Computed values

Ga4Ag8Sr (space group P-1)
functional: r2SCAN+D4
density of states within about 0.4 eV of the Fermi energy: 0.286 states/eV per atom

Y3Pd2Al7 (space group R-3m), Ag substituting for Pd, 1 in 8
functional: HSE06 hybrid DFT
density of states within about 0.4 eV of the Fermi energy: 0.386 states/eV per atom

Ga4N3As (space group Cm)
functional: HISS
density of states within about 0.4 eV of the Fermi energy: 0.028 states/eV per atom

AlPt4Sc2Si (space group Amm2)
functional: N12
density of states within about 0.4 eV of the Fermi energy: 0.359 states/eV per atom

Pd4Ca3SrP4 (space group Pmm2)
functional: DFT-LDA
density of states within about 0.4 eV of the Fermi energy: 0.427 states/eV per atom

Sn2Ge3 (space group Cm), neutral Sn vacancy (site 4 of 4), 30-atom cell
functional: r2SCAN+D3(BJ)
density of states within about 0.4 eV of the Fermi energy: 0.239 states/eV per atom

Fe4CoGa2 (space group R-3m)
functional: r2SCAN meta-GGA
density of states within about 0.4 eV of the Fermi energy: 0.630 states/eV per atom
DOS spin polarization near EF: -42.47 %
max. atomic spin moment ms: 2.713 Bohr magnetons

TaHf2S2Se4 (space group P3m1), neutral selenium vacancy (VSe) (site 4 of 4), supercell size: 36 atoms
functional: rVV10
density of states within about 0.4 eV of the Fermi energy: 0.263 states/eV per atom

ZnAuPd2 (space group P4/mmm), mercury dopant on a gold site (HgAu), 1-in-8 replacement
functional: AM05
density of states within about 0.4 eV of the Fermi energy: 0.272 states/eV per atom

In3NAsSb (space group Imm2), aluminum dopant on an indium site (AlIn) (site 1 of 3), 1-in-15 replacement
functional: r2SCAN+SOC
density of states within about 0.4 eV of the Fermi energy: 0.164 states/eV per atom

Rh3Ru11 (space group P3m1)
functional: rev-vdW-DF2
density of states within about 0.4 eV of the Fermi energy: 0.958 states/eV per atom

Sn5Ge8Si (space group Imm2)
functional: SG4
density of states within about 0.4 eV of the Fermi energy: 0.103 states/eV per atom

NiAuAgIn2 (space group P3m1)
functional: vdW-DF2
density of states within about 0.4 eV of the Fermi energy: 0.480 states/eV per atom

Ta6Mo (space group R-3m), Nb substituting for Ta (next to 3 Mo and 11 Ta), 1 in 24
functional: r2SCAN meta-GGA
density of states within about 0.4 eV of the Fermi energy: 1.116 states/eV per atom

AlTa4Si (space group P4/mcc), tungsten dopant on a tantalum site (WTa), 1-in-16 replacement
functional: MGGAC
density of states within about 0.4 eV of the Fermi energy: 0.535 states/eV per atom

MgSr5 (space group R32), lanthanum dopant on a strontium site (LaSr) (next to 3 Mg and 9 Sr), 1-in-20 replacement
functional: r2SCAN meta-GGA
density of states within about 0.4 eV of the Fermi energy: 1.257 states/eV per atom

1T-vanadium disulfide, carbon dopant on a sulfur site (C_S), 1-in-18 replacement
functional: HSE06+D3(BJ)
density of states within about 0.4 eV of the Fermi energy: 0.169 states/eV per atom
DOS spin polarization near EF: 78.09 %
net spin magnetisation per cell: 7.053 Bohr magnetons
max. atomic spin moment ms: 1.316 Bohr magnetons

Ni5Ir4 (space group I4/mmm), neutral nickel vacancy (VNi) (next to 6 Ir and 6 Ni), supercell size: 27 atoms
functional: DFT (PBEsol)
density of states within about 0.4 eV of the Fermi energy: 1.431 states/eV per atom

W2MoLa3N6 (space group C2/m)
functional: DFT (PBEsol)
remark: doubtful: it relaxed to a cell whose proportions differ from the given one's by over 8%
density of states within about 0.4 eV of the Fermi energy: 0.335 states/eV per atom
GH: 126.2 GPa
modulus of elasticity (Hill average): 312.9 GPa
largest normal-mode wavenumber at the simulation cell's Brillouin-zone center: 773.0 cm⁻¹
alloy formation enthalpy from the P4/mmm parent compounds LaMoN2 and LaWN2: -3.142 meV per atom
Hill-averaged Poisson ratio: 0.240

VWGeSi3 (space group Amm2), Mo substituting for W, 1 in 6
functional: r2SCAN-L
density of states within about 0.4 eV of the Fermi energy: 0.333 states/eV per atom

W2TiMoSi4 (space group Pmm2)
functional: vdW-DF-cx
density of states within about 0.4 eV of the Fermi energy: 0.518 states/eV per atom

CuCo4Zr (space group F-43m)
functional: optB86b-vdW
density of states within about 0.4 eV of the Fermi energy: 1.242 states/eV per atom
DOS spin polarization near EF: -57.93 %
max. atomic spin moment ms: 1.189 Bohr magnetons

In4CuPd (space group I422)
functional: HSE06 hybrid DFT
density of states within about 0.4 eV of the Fermi energy: 0.330 states/eV per atom

TiIrGe (space group P-6m2), neutral C interstitial, 36-atom cell
functional: DFT (PBEsol)
density of states within about 0.4 eV of the Fermi energy: 0.567 states/eV per atom